Simulation summary

zinc-blende SiGe (space group F-43m), interstitial Ge, an ordered alloy, net spin 1 μB at charge +1 and 0 μB at charge 0, in a metastable form at charge +1 / r2SCAN + one-dimensional multiphonon theory with HSE06 coupling (remark: one charge is never the lowest (negative U); the same atoms are lower as another defect; one vibration describes it poorly; one charge would lose its carrier to a band; such values missed their lab check badly, and real capture can be far faster) / σ_p (direct multiphonon, 300 K, q = 0) 1.7e-16 cm²
beryllium- and germanium-codoped wurtzite AlN, with 8.33% and 8.33% of cation sites occupied, respectively, σ = 0, monodomain, single SQS configuration, Al40Be4Ge4N48 / r2SCAN+rVV10 (remark: not checked against measurements) / piezoelectric coefficient e33 1.40 C/m² / piezoelectric coefficient e31 -0.54 C/m² / piezoelectric coefficient e15 -0.27 C/m² / clamped-film piezoelectric coefficient e31,f -0.93 C/m²
monoclinic HfO2 (space group P2_1/c), Mo_{i} center, charge +1, spin 1/2, about C1 symmetry, nucleus: O with 4 Hf at 2.15 to 2.40 Å and 1 Mo at 2.20 Å, 2.2 Å from the atom with the most spin / HSE06 / ¹⁷O A_iso -1.07 MHz / electron–nuclear dipolar coupling constant T for ¹⁷O (A∥ = A_iso + 2T) -2.36 MHz / eQV_zz/h at the ¹⁷O nucleus -2.18 MHz / η 0.36 / N↑ − N↓ in the atom's Voronoi cell 0.021 electrons / p-orbital spin population in the atom's PAW sphere 0.005 electrons
O vacancy occupied by two H in amorphous Ga2O3, average over sites / HISS + transition-state theory with r2SCAN prefactors (remark: a learned potential made the glass; not checked against measurements) / log10 k, k in s⁻¹, for the lowest-barrier conversion of two H on metals into one H on metal and one hydroxyl, charge state 0, 100 °C -6.4 / log10 k, k in s⁻¹, for the lowest-barrier conversion of two H on metals into one H on metal and one hydroxyl, charge state 0, 250 °C -0.8 / log10 k, k in s⁻¹, for the lowest-barrier conversion of two H on metals into one H on metal and one hydroxyl, charge state 0, 400 °C 2.4
the reaction AlHF* → AlH* + F* on Ir(111) / harmonic transition-state theory on rev-vdW-DF2 (remark: this method missed its lab check on barriers; a bond is so stretched that an adsorbate may be little more than its pieces) / log10 of the forward rate coefficient in s⁻¹ at 200 °C -12.6 / log10 of the forward rate coefficient in s⁻¹ at 300 °C -8.2 / log10 of the forward rate coefficient in s⁻¹ at 400 °C -5.1
BHF/Mo(110) adsorption system / optB88-vdW//rev-vdW-DF2 (remark: the same calculation in rev-vdW-DF2 missed its lab check) / ΔE_form with BH3, HF and H2 gases as the energy reference -2.99 eV
Si32P4O74 model of phosphosilicate glass with one phosphorus atom per eight silicon atoms, reaction P=O + NH3 → P(NH2)-OH of one molecule with one P=O bond, at one 1.45 Å P=O bond of the attacked PO4 unit, selected for low transition-state energy, the doubly bonded O bound to 1 P / transition-state theory on r2SCAN+rVV10 (remark: not checked against measurements; the glass is a bond-switching model; other bonds change too; may be several orders of magnitude too high; no tunnelling or back reaction) / log10 of the reaction rate per bond in s⁻¹ at 25 °C, in equilibrium with the gas at 1 bar -13.6
the reaction AlH2(acac)* → AlH2* + acac* on Al/Rh-terminated RhAl(110), acac: acetylacetonate / rev-vdW-DF2 (remark: this method missed its lab check; the barrier may be too low, as DFT didn't follow the whole path) / intrinsic activation energy of the surface step, from the adsorbed reactant 3.66 eV / energy of the activated complex relative to the reactant in the gas phase 0.46 eV
reaction Ir(SiH3)(CO)2(g) + e⁻ → Ir(CO)2⁻(g) + SiH3(g) / PBE0-D3(BJ)//ωB97X-D3(BJ) (remark: not checked against measurements) / reaction threshold energy from thermochemistry at 0 K 0.77 eV
gas-phase reaction SiMe(OMe)3 + HF → SiF(OMe)3 + CH4 / ωB97M(2)//PBE0-D3(BJ) / ΔH_298K for the reaction -149.8 kJ/mol
OH-terminated amorphous SiO2 (4.1 OH nm⁻²), C atom (in C6H16NSi; bonded to 2 H, N and C; one of 2 alike) of the adsorbed product of the step O-H* + SiMe3(NEt2) → O-SiMe2(NEt2)* + CH4, at a coverage of 0.69/nm² / r2SCAN+rVV10 (remark: one small patch, and a learned potential made the glass; the surface is metastable, as it has a lower form; the product may have lower forms) / length of the shortest carbon–hydrogen bond 1.09 angstrom / largest bond length d(C–H) 1.10 angstrom / r(C-N) 1.48 angstrom / C-C bond distance 1.52 angstrom / z − z(top heavy atom of the adsorbate-free surface) -0.7 angstrom
amorphous indium gallium oxide with an atomic In:Ga ratio of 1:1, In atom (bonded to 5 O; 3.85 Å from the defect) at an O vacancy (charge 0; the missing O was bonded to 2 In and 1 Ga; nearest metals Ga at 1.5 Å, In at 1.7 Å, In at 2.7 Å, Ga at 3.1 Å and Ga at 3.2 Å) / r2SCAN (remark: not checked against measurements; a learned potential made the glass; with the core hole its sign may differ) / initial-state In 1s core-level binding energy shift relative to the In average in the defect-free film 0.17 eV / initial-state In 1s core-level shift (CLS) from the same atom's binding energy in the pristine structure 0.08 eV
gas-phase dissociative ionization e⁻ + EtNH2 → C2H5⁺ + NH2 + 2 e⁻, parent molecule: ethylamine / PBE0-D3(BJ)//ωB97X-D3(BJ) / reaction threshold energy from thermochemistry at 0 K 11.65 eV
low-density amorphous structure of InGaZnO4 at 5.24 grams per cubic centimetre, O atom (bonded to 2 In and 1 Ga at 1.84 to 2.09 Å), sample 6, generated by quenching, no defect introduced / r2SCAN (remark: such values missed their lab check; a learned potential made the glass) / C_Q(¹⁷O) 2.78 MHz / quadrupole asymmetry parameter η 0.33
H⁺ release by C6H19N4⁺ in water to form its conjugate base C6H18N4, ligand, in any protonation state: triethylenetetramine / r2SCAN-D4/SMD//B3LYP-D4 with 12 explicit outer waters (remark: the method's mean absolute error on like measurements is 2.0 log units) / acid dissociation constant (pKa) at 25 °C 8.6
gas-phase reaction CH3Br → CH2Br + H / PBE0-D3(BJ) / ΔH_diss(298 K) of the bond 405.8 kJ/mol / reaction entropy at 298 K and 1 bar 130 J/(mol K)
Ni3Sn-type LaAl3 (space group P63/mmc), r2SCAN structure / HSE06 / product of bulk resistivity and electron mean free path for current along a, with constant mean free path 38.3 ×10⁻¹⁶ Ω m² / ρλ along the c axis at constant λ 12.7 ×10⁻¹⁶ Ω m² / ρλ product (constant mean free path, from the direction-averaged conductivity) 22.9 ×10⁻¹⁶ Ω m²
amorphous In-Ga-Zn oxide (In:Ga:Zn = 5:1:3), 11 O atoms (those within 4 Å of the defect) at an O vacancy holding one H (charge +1; as H on metal; the missing O was bonded to 3 In and 1 Ga; nearest metals Ga at 1.8 Å, In at 2.2 Å, In at 2.3 Å, In at 2.3 Å and In at 3.4 Å) / r2SCAN (remark: not checked against measurements; a learned potential made the glass; without the cell's charged background, about 0.2 eV higher per unit of positive charge) / mean O 1s ΔBE (initial state, same atoms, defective minus defect-free) 0.18 eV
zirconium–platinum neutral-atom pair in isolation, lowest electronic state found, relative to the separated-atom limit / scalar-relativistic r2SCAN (remark: not checked against measurements; r2SCAN's free Zr atom has a configuration that isn't the lowest in CCSD(T); lacks spin-orbit coupling, which matters here) / interaction energy at a separation of 1.8 Å -1.175 eV / interaction energy at a separation of 2 Å -4.584 eV
gold–lead neutral-atom pair in isolation, most stable electronic state found, plus sign indicates excess positive charge on the Pb side / scalar-relativistic r2SCAN / electric dipole moment at an internuclear distance of 1.6 Å 0.43 D / electric dipole moment at an internuclear distance of 1.8 Å 0.35 D / electric dipole moment at an internuclear distance of 2 Å 0.45 D / electric dipole moment at an internuclear distance of 2.2 Å 0.72 D / electric dipole moment at an internuclear distance of 2.4 Å 1.17 D
wurtzite Al0.75Sc0.25N with B on 8.33% of the cation sites, (0001) film at -2% biaxial strain, one quasi-random Al32Sc12B4N48 cell / PBEsol (remark: the same calculation in r2SCAN+rVV10 missed its lab check) / high-frequency dielectric constant perpendicular to the c axis 5.34 / electronic contribution-only relative permittivity ε_∞,33, 3 ∥ c 5.57
HfSi2 (space group Cmcm), Si_{i} center / r2SCAN + defect scattering theory (remark: not checked against measurements; another form has nearly the same energy) / orientationally averaged specific residual resistivity (dilute limit) 53.6 μΩ cm per at.% / Δρ_0,a/c in the dilute limit 30.7 μΩ cm per at.% / residual resistivity increase per at.% of defects along [010], dilute limit 107 μΩ cm per at.% / c-axis residual resistivity per atomic percent in the dilute limit 22.8 μΩ cm per at.%
Si(110), with one H on each top Si atom, etch step H2O2(g) → H2O (near the surface, with no covalent bond to it) + O (on the site's own Si and its neighbour Si), with the surface's Si-Si parted (the first reaction of H2O2 near the Si-Si back bond of (*Si)(*SiH)2Si(OH)), 1.25 nm² cell / transition-state theory on r2SCAN+rVV10 (remark: this method missed its lab check on barriers; another bond may react more easily) / base-10 logarithm of the reaction rate in s⁻¹ per unoccupied site, starting from the gaseous reactant at 1 Torr and 25 °C -3.5 / base-10 logarithm of the reaction rate in s⁻¹ per unoccupied site, starting from the gaseous reactant at 1 Torr and 250 °C -1.2 / base-10 logarithm of the reaction rate in s⁻¹ per unoccupied site, starting from the gaseous reactant at 1 Torr and 600 °C 0.2 / log10 of the rate constant in s⁻¹ for reaction from the adsorbed state at 25 °C 0.9 / log10 of the rate constant in s⁻¹ for reaction from the adsorbed state at 250 °C 5.7 / log10 of the rate constant in s⁻¹ for reaction from the adsorbed state at 600 °C 8.4
the gas-phase oxidative addition Ru(PhEt) + CH3CH2I → Ru(C2H5)(PhEt)I, PhEt: ethylbenzene / ωB97X-D3(BJ) / Hirshfeld partial charge on Ru in the reaction product 0.32 e
amorphous indium zinc oxide with an atomic In:Zn ratio of 1:2, Zn atom (bonded to 4 O; 2.86 Å from the defect) at interstitial H (charge -1; as a hydroxyl; nearest metals In at 2.6 Å, Zn at 2.7 Å, In at 2.8 Å, Zn at 2.8 Å and Zn at 2.9 Å) / r2SCAN (remark: not checked against measurements; a learned potential made the glass; metals trap two of the electrons, and in HSE06 such forms are almost never as stable as charge +1; includes a lasting rearrangement of the glass; without the cell's charged background, about 0.2 eV higher per unit of positive charge; with the core hole its sign may differ) / initial-state Zn 1s core-level binding energy shift relative to the Zn average in the defect-free film 0.10 eV / initial-state Zn 1s core-level shift (CLS) from the same atom's binding energy in the pristine structure 0.05 eV
amorphous In-Ga-Zn oxide (In:Ga:Zn = 1:4:1), Ga atom (bonded to 4 O at 1.81 to 1.92 Å), defect-free, quenched sample 2 / HSE06 on r2SCAN geometries (remark: such values missed their lab check; a learned potential made the glass) / C_Q (e²qQ/h) of ⁷¹Ga 20.4 MHz
negative-ion formation pathway Re(NH2) + e⁻ → NH2⁻ + Re in the gas phase / CCSD(T)//ωB97X-D3(BJ) (remark: not checked against measurements) / reaction threshold energy from thermochemistry at 0 K 1.77 eV
Cl loss from cyclo[CH(SiCl)CHCHCHCH]* to the surface, giving cyclo[CH(Si)CHCHCHCH]* + Cl*, on Co/Si-terminated CoSi(100) / optB88-vdW//rev-vdW-DF2 (remark: not checked against measurements) / reaction energy E_rxn, non-interacting separate adsorbates 0.30 eV
protolytic elimination of H2 from SiH2Cl2 + HCOOH to form SiHCl2OCHO in the gas phase / ωB97M-V//ωB97X-D3(BJ) / 298 K reaction enthalpy -80.3 kJ/mol / ΔG of reaction at 100 °C and 1 bar -65.7 kJ/mol / ΔG of reaction at 200 °C and 1 bar -62.0 kJ/mol / ΔG of reaction at 300 °C and 1 bar -58.6 kJ/mol / ΔG of reaction at 400 °C and 1 bar -55.5 kJ/mol
the aqueous cleavage of the Si-Si bond of Si(OSiH3)(SiH3)2-SiH3 (a cluster model of silicon under its native oxide) by OH⁻, 3 further explicit waters, etchant at 1 mol/L, associative path / ωB97M-V/SMD//B3LYP-D4 (remark: this method missed its lab check; the change with temperature is unreliable; rough, as its top isn't a saddle) / maximum Gibbs energy rise from the reactants or any minimum to a later transition state at 80 °C 44.4 kJ/mol / log10 k (Eyring, per bond, k in s⁻¹, 80 °C, 1 M etchant) 6.3
CH2OH(ads) → CHOH(ads) + H(ads) on CoSi2(110) with mixed Co/Si termination / harmonic transition-state theory on r2SCAN+rVV10//rev-vdW-DF2 (remark: the same calculation in rev-vdW-DF2 missed its lab check on barriers) / log10 of the forward rate coefficient in s⁻¹ at 200 °C 7.5 / log10 of the forward rate coefficient in s⁻¹ at 300 °C 8.5 / log10 of the forward rate coefficient in s⁻¹ at 400 °C 9.3 / log₁₀(k_−1/s⁻¹), reverse step, per site with θ = 1 for each reacting adsorbate, T = 300 °C 9.0
NiAl (space group Pm-3m), uniaxial strain ⊥ (100), zero transverse strain / r2SCAN (remark: run without spin, though a magnetic state lies lower at the highest stress; past the first instability in r2SCAN) / volume change at 57% tensile strain 57.0 % / volume change at 60% tensile strain 60.0 % / volume change at 63% tensile strain 63.0 % / volume change at 66% tensile strain 66.0 %